DFT results

Q: What does ωB97M-V//ωB97X-D3(BJ) give for gas-phase elimination of an atomic hydrogen anion from SnHCl₃⁻ to leave SnCl₃ (remark: not checked against measurements)?
A: The dissociation energy at 0 K is 4.03 eV.

Q: What does ωB97M-V//ωB97X-D3(BJ) give for the gas-phase dissociation MgEtCl⁺ → MgCl⁺ + C2H5 (remark: not checked against measurements)?
A: The dissociation energy at 0 K is 1.57 eV.

Q: What does ωB97M-V//ωB97X-D3(BJ) give for gas-phase elimination of an atomic chlorine anion from MoOClI⁻ to leave MoOI (remark: not checked against measurements)?
A: The dissociation energy at 0 K is 3.21 eV.

Q: What does ωB97M-V//ωB97X-D3(BJ) give for the gas-phase dissociation SbH2(iPr)⁻ → SbH2⁻ + iPr (remark: not checked against measurements; the ion is at best metastable)?
A: The dissociation energy at 0 K is 0.11 eV.

Task: estimate the ωB97M-V//ωB97X-D3(BJ) result for the reaction CuHF⁺(g, rearranged) → CuH⁺(g) + F(g) (remark: not checked against measurements).
Answer: dissociation energy at 0 K 5.62 eV

Q: What does ωB97M-V//ωB97X-D3(BJ) give for FeCl₂(CO)₂⁺ → FeCl₂(CO)⁺ + CO (gas phase) (remark: not checked against measurements; a ground state's spin is unsure)?
A: The dissociation energy at 0 K is 0.99 eV.

Q: What does ωB97M-V//ωB97X-D3(BJ) give for the gas-phase dissociation ZrF2(OH)2⁺ → ZrF(OH)2 + F⁺ (remark: not checked against measurements)?
A: The dissociation energy at 0 K is 12.86 eV.

Task: estimate the ωB97M-V//ωB97X-D3(BJ) result for the gas-phase dissociation AlMe2(OSiMe3)⁺ → AlMe2⁺ + OSiMe3 (remark: not checked against measurements).
Answer: dissociation energy at 0 K 2.98 eV

Q: What does ωB97M-V//ωB97X-D3(BJ) give for the gas-phase dissociation AlMe3(NHMe2)⁺ → AlMe2(NHMe2) + CH3⁺ (remark: not checked against measurements)?
A: The dissociation energy at 0 K is 5.70 eV.

Q: What does ωB97M-V//ωB97X-D3(BJ) give for bond cleavage in gaseous GeOF⁻ yielding GeO⁻ and a neutral F atom (remark: not checked against measurements)?
A: The dissociation energy at 0 K is 5.71 eV.

Q: What does ωB97M-V//ωB97X-D3(BJ) give for the gas-phase dissociation CuF(dmap)⁺ → CuF + dmap⁺ (rearranged) (dmap: 1-dimethylamino-2-propoxo) (remark: not checked against measurements; a ground state's spin is unsure; the ion is at best metastable)?
A: The dissociation energy at 0 K is -0.45 eV.

Q: What does ωB97M-V//ωB97X-D3(BJ) give for the gas-phase dissociation GaBr3(NCMe)⁻ (in loosely held pieces) → GaBr3⁻ + MeCN (NCMe: acetonitrile) (remark: not checked against measurements)?
A: The dissociation energy at 0 K is 0.49 eV.

Task: estimate the ωB97M-V//ωB97X-D3(BJ) result for the gas-phase dissociation Ag(MeCp)⁺ (rearranged) → Ag + MeCp⁺ (remark: not checked against measurements; a ground state's spin is unsure).
Answer: dissociation energy at 0 K 2.64 eV

Task: estimate the ωB97M-V//ωB97X-D3(BJ) result for the gas-phase dissociation MoO2EtCl⁻ → MoO2Et + Cl⁻ (remark: not checked against measurements).
Answer: dissociation energy at 0 K 2.91 eV

Q: What does ωB97M-V//ωB97X-D3(BJ) give for the gas-phase dissociation YMe3⁻ → YMe2 + CH3⁻ (remark: not checked against measurements)?
A: The dissociation energy at 0 K is 3.47 eV.

Q: What does ωB97M-V//ωB97X-D3(BJ) give for the gas-phase dissociation MoCl4(NCMe)2⁺ → MoCl4(NCMe) + MeCN⁺ (NCMe: acetonitrile) (remark: not checked against measurements)?
A: The dissociation energy at 0 K is 4.84 eV.